DFT results

Q: What does r2SCAN+rVV10 give for NaBa2ReO6 in Fm-3m?
A: The crystallographic density D<sub>x</sub> is 6.85 g/cm3, the E<sub>hull</sub> (compound itself excluded from the hull) is -107 meV/atom and the cohesive energy per atom is 5.67 eV atom⁻¹.

Task: estimate the DFT (r2SCAN) result for monoclinic KLiS<sub>2</sub>O<sub>7</sub> in #5.
Answer: crystallographic density D<sub>x</sub> 2.56 g/cm3, E<sub>hull</sub> (compound itself excluded from the hull) 43 meV/atom and cohesive energy per atom 4.29 eV atom⁻¹

Q: What does DFT-PBE give for Ru2CeSi2 in I4/mmm?
A: The modulus of rigidity (G) is 76.8 GPa and the Young's modulus (Y) is 195 GPa.

Q: What does HSEsol give for K2GeP2 in Ibam?
A: The calculated band-gap energy is 1.85 eV.

Task: estimate the r2SCAN+rVV10 result for orthorhombic CuHgTeBr in #51.
Answer: formation energy -0.28 eV atom⁻¹

Task: estimate the hybrid DFT (HSE06) result for monoclinic OsGeP<sub>4</sub> in #15.
Answer: calculated band-gap energy 1.92 eV

Q: What does optB86b-vdW give for tetragonal BaRhSi in #129?
A: The total magnetic moment per atom is 0.00 Bohr magnetons per atom.

Q: What does r2SCAN+U give for tetragonal K<sub>3</sub>Mn<sub>2</sub>Cl<sub>7</sub> in #139?
A: The atomic volume is 26.8 Å³ per atom.

Task: estimate the r2SCAN+U result for orthorhombic VO<sub>2</sub>Cl (vanadium dioxide chloride) in #46.
Answer: total magnetic moment per atom 0.00 Bohr magnetons per atom

Task: estimate the HSEsol result for Sr2SiSe4 in Pnma.
Answer: atomic volume 31.1 Å³ per atom

Task: estimate the r2SCAN+rVV10 result for tetragonal BaZnSbF in #129.
Answer: formation energy -2.03 eV atom⁻¹

Task: estimate the r2SCAN+rVV10 result for CsAs in P21/c.
Answer: crystallographic density D<sub>x</sub> 4.63 g/cm3, E<sub>hull</sub> (compound itself excluded from the hull) -12 meV/atom and cohesive energy per atom 2.54 eV atom⁻¹

Task: estimate the DFT (r2SCAN) result for YPtSi in Pnma.
Answer: occupied Pt d-state mismatch relative to copper 0.73 eV

Q: What does DFT-PBE give for orthorhombic Zr<sub>3</sub>Co in #63?
A: The modulus of rigidity (G) is 34 GPa and the Young's modulus (Y) is 93 GPa.

Task: estimate the DFT (r2SCAN) result for orthorhombic SrCu<sub>2</sub>GeSe<sub>4</sub> in #40.
Answer: total magnetic moment per atom 0.00 Bohr magnetons per atom

Task: estimate the r2SCAN+rVV10 result for tetragonal LuBiO<sub>2</sub>I<sub>2</sub> in #99.
Answer: atomic volume 23.7 Å³ per atom

Q: What does DFT (r2SCAN) give for NiTaTe2 in Pmna?
A: The dissimilarity of the filled nickel d states to those of palladium is 0.43 eV.

Q: What does DFT (r2SCAN) give for hexagonal Fe<sub>3</sub>Sb<sub>2</sub> in #187?
A: The total magnetic moment per atom is 1.51 Bohr magnetons per atom.

Q: What does DFT-PBE give for hexagonal La<sub>2</sub>In<sub>2</sub>I in #194?
A: The atomic volume is 32.8 Å³ per atom.

Task: estimate the r2SCAN+U result for tetragonal Zn<sub>2</sub>VO(PO<sub>4</sub>)<sub>2</sub> in #108.
Answer: max. AM spin splitting 0.00 eV, average altermagnetic spin splitting 0.001 eV and altermagnetic (AM) stabilisation energy ΔE = min(E<sub>non</sub>-AM) − min(E<sub>AM</sub>) 0.0 meV per magnetic atom

Task: estimate the DFT (r2SCAN) result for CsCuHfSe3 in Cmcm.
Answer: reaction energy for release of solid selenium 1.16 eV per Se atom and weight loss as selenium in the first decomposition step 3.9 %

Q: What does DFT (r2SCAN) give for rhombohedral IrF<sub>3</sub> (iridium trifluoride) in #167?
A: The total magnetic moment per atom is 0.00 Bohr magnetons per atom.

Task: estimate the DFT-PBE result for ilmenite sodium bismuthate.
Answer: crystallographic density D<sub>x</sub> 6.15 g/cm3 and cohesive energy per atom 3.75 eV atom⁻¹
Measurements on it find a density of 6.5 g/cm³ (given as relative density).

Task: estimate the r2SCAN+rVV10 result for tetragonal Tl<sub>4</sub>OCl<sub>2</sub> in #123.
Answer: total magnetic moment per atom 0.00 Bohr magnetons per atom

Q: What does r2SCAN+D4 give for Hg7Al2Cl8 in P-1?
A: The calculated E<sub>g</sub>^dir is 0.71 eV.

Q: What does DFT (r2SCAN) give for hexagonal Hf<sub>6</sub>PoTe<sub>2</sub> in #193?
A: The crystallographic density D<sub>x</sub> is 11.84 g/cm3, the E<sub>hull</sub> (compound itself excluded from the hull) is 128 meV/atom, the cohesive energy per atom is 5.37 eV atom⁻¹ and the DOS at the Fermi level is 0.35 per eV per atom.

Q: What does DFT (r2SCAN) give for tetragonal InMo<sub>4</sub>O<sub>6</sub> in #127 (species: O2)?
A: The −ΔE<sub>rxn</sub> for O<sub>2</sub> uptake is 6.31 eV per molecule and the first-step O<sub>2</sub> uptake by mass is 4.0 %.

Q: What does vdW-DF-cx give for tetragonal ThNI (thorium nitride iodide) in #129?
A: The total magnetic moment per atom is 0.00 Bohr magnetons per atom.

Q: What does r2SCAN+DMFT on the frontier bands at 600 K, paramagnetic give for RhNaF6 in I-4m2 (bands: r2scan, kelvin: 600)?
A: The E<sub>g</sub> from paramagnetic frontier-band DMFT is 5.0 eV and the persistent local magnetic moment along one axis in the paramagnetic state (frontier-band DMFT) is 2 μ_B.

Q: What does hybrid DFT (HSE06) give for orthorhombic Ga<sub>2</sub>SeS<sub>2</sub> in #44?
A: The calculated E<sub>g</sub>^dir is 1.84 eV.

Q: What does r2SCAN+U give for Ra2NiPoO6 in Fm-3m?
A: The formation energy is -1.89 eV atom⁻¹.

Task: estimate the DFT (r2SCAN) result for hexagonal MgCrN<sub>2</sub> in #194.
Answer: crystallographic density D<sub>x</sub> 5.00 g/cm3 and cohesive energy per atom 4.51 eV atom⁻¹